Computed values

r2SCAN gives MgIn2GeO6 [R3] a hole conductivity effective mass (directional harmonic mean) of 1.962 m_e.